r²SCAN run on β-trisilicon tetranitride (space group P6₃/m, no. 176), C at the Si position next to a N vacancy defect, charge +1, Cs symmetry, local vibrational mode: the 2nd highest of 2 finished: ¹²C→¹³C isotope shift of the harmonic frequency for the defect's C atom = -27.9 1/cm
rev-vdW-DF2//r²SCAN+rVV10 run on butanal adsorbed on amorphous SiO2 with 2.1 OSiMe3 and 2.1 OH per nm², coverage 0.69 per nm², intact (remark: not checked against measurements; one small patch, and a learned potential made the glass; the surface is metastable, as it has a lower form; at best metastable, as a reacted form is lower in r2SCAN+rVV10) finished: electronic adsorption energy ΔE_ads, exothermic negative = -0.60 eV
r²SCAN run on InGaZnO4 (R3m) with Nb on 11.1% of the In sites (1.4×10²¹ cm⁻³), crystal with Ga and Zn in separate layers, periodic array of neutral dopants, at the undoped r2SCAN lattice, site symmetry m, no spin-orbit coupling (remark: not checked against measurements; another form is close in energy, and other methods may prefer it) finished: rigid-band EF − E_CBM of the pure host at equal electron concentration = 1.338 eV, g(EF) of the undoped host in the rigid-band model at equal electron concentration = 2.1e+21 per eV per cm³
HSE run on ordered Hf₀.₅Zr₀.₅O₂ (space group P1̄, no. 2), H at the O position, an ordered alloy, on the 2i site with 1 Hf + 2 Zr + 1 O neighbours at a mean 2.20 Å, with the pure elements as reservoirs (remark: not checked against measurements) finished: E_form (EF at midgap) = 3.58 eV, favoured charge state with the Fermi energy at the middle of the band gap = 1 e, charge-state +1 formation energy (EF at the VB maximum) = 0.86 eV, charge-state 0 formation energy (EF at the VB maximum) = 5.98 eV, charge-state -1 formation energy (EF at the VB maximum) = 11.19 eV